DFT results

r²SCAN+rVV10 gives the reaction O-H* + Ru(dmbd)(CO)3 → O-Ru(CO)3(dmbd·H)* (Ru(dmbd)(CO)3 = tricarbonyl(2,3-dimethylbutadiene)ruthenium) on hydroxylated monoclinic HfO2(-111), with 2.3 terminal OH and 2.3 bridging OH per nm² (1.31 nm² cell) (remark: not checked against measurements) an annealed-surface reaction energy, separated reactants to adsorbed products of -0.56 eV.
optB88-vdW//r²SCAN+rVV10 predicts that the reaction Ru(tmm)(CO)3 → Ru(tmm)(CO)2* + CO* (Ru(tmm)(CO)3 = tricarbonyl(trimethylenemethane)ruthenium) at a full inhibitor layer of iodoethane (bound by EtI → C2H5* + I*; 1.7 per nm²), less one molecule per cell, on clean (100) surface of TiN (1.78 nm² cell) (remark: not checked against measurements) has an adsorbed-product state energy with respect to the isolated reactants of -1.60 eV.
transition-state theory on r²SCAN+rVV10 gives the reaction HfCpCl3 → Hf(C5H5)Cl2* + Cl* (HfCpCl3 = trichloro(cyclopentadienyl)hafnium) at a full inhibitor layer of aniline (bound by aniline → C6H6N* + ½ H2; 2.7 per nm²) on bare tungsten(110) (1.48 nm² cell, gas at 10 Pa) (remark: not checked against measurements; from a constrained structure, not a true saddle; the product can fall back, so it assumes a further step that takes 1 s; the top may be a constrained point on the way into the layer; with estimated vibrations) a log₁₀ of the net reaction rate per surface site (s⁻¹) at 150 °C, side reactions ignored of -4.0, a log₁₀ of the net reaction rate per surface site (s⁻¹) at 250 °C, side reactions ignored of -6.1 and a log₁₀ of the net reaction rate per surface site (s⁻¹) at 350 °C, side reactions ignored of -7.4.
transition-state theory on ωB97M-V//r²SCAN+rVV10 gives tetrakis(dimethylamido)hafnium adsorbed on a full inhibitor layer of octylphosphonic acid (bound by OctPO3H2 + OH* → PC8H18O3* + H2O; 4.1 per nm²) on amorphous SiO$_2$ surface bearing 4.1 OH groups per nm² (1.45 nm² cell, gas at 10 Pa) (remark: not checked against measurements; one patch of a glass that a learned potential made; the slab has a lower form; with estimated vibrations) a log10 of the equilibrium fractional coverage of the molecular (non-dissociated) precursor state at 250 °C, ignoring its reactions of -6.9.